DFT results

SrCaPBr (No. 123), (110) slab, d_slab = 12.3 Å | DFT (PBE) | calculated lowest direct bandgap: 0.763 eV
InGaAsP (Pmc21) | DFT (PBE) | calculated lowest direct bandgap: 0.309 eV
ordered Sn0.25Ge0.75 (No. 160), (11-20) slab, 4.2 Å slab, dangling bonds saturated with H | revPBE+D3(BJ) | calculated lowest direct bandgap: 1.906 eV
ZnSiN2 (No. 160), (11-20) slab, d_slab = 9.2 Å | GLLB-SC | calculated lowest direct bandgap: 2.705 eV